Formula & Space group & Case & Method & Remark & Volume [Å³ per atom] \\
\hline
Al2NAs & P-4m2, no. 115 & - & PBE & - & 16.0 \\
HfGeSi4N8 & I-4, no. 82 & - & PBE & - & 11.0 \\
Mo2Co & Fm-3m & - & PBE & not the ground state & 15.7 \\
In2GaP3 & P3m1, no. 156 & - & GFN1-xTB (tight binding) & - & 24.9 \\
ordered Hf0.5Zr0.5O2 & Pmmn, no. 59 & +0.8% (001) biaxial strain & PBE & - & 11.5 \\
HfZrSnSe6 & P3m1, no. 156 & - & PBE+D3(BJ) & - & 24.8 \\
Li8VO6 & R-3, no. 148 & - & PBE & - & 8.3 \\
NiIn2 & I4/mcm & - & SevenNet-0 (machine-learned potential) & - & 19.5 \\